{"compound": "zinc germanium dinitride(11-20) slab", "space_group": "R3m", "system": "6.4 Å film", "method": "PBE+D3", "remark": "doubtful: it includes the strain energy of another functional's geometry", "surface energy σ [J m⁻²]": 1.61}
{"compound": "NbO8Ti2W", "space_group": "Cm", "system": "neutral point defect V_O (site 8 of 8), 36-atom cell, from the pure elements", "method": "PBEsol", "formation energy E_f [eV]": 4.77}